{"formula": "RbBaPO₄", "sg": "Pnma", "xc": "r2SCAN+rVV10", "net moment [μB per atom]": 0.0}
{"formula": "Ni8GaB15O32", "sg": "P1", "xc": "r2SCAN+U", "energy of formation [eV per atom]": -2.2}
{"formula": "CaMgO₂", "sg": "Pmmn", "xc": "HSE", "calculated band gap [eV]": 6.0}
{"formula": "α-Si₃N₄", "sg": "P31c", "case": "Mn-for-Si substitution", "xc": "the study of a defect (r2SCAN, along one configuration coordinate)", "width of the defect's emission band at half its height, at 300 K [eV]": 0.66, "defect's Huang-Rhys factor": 8.7}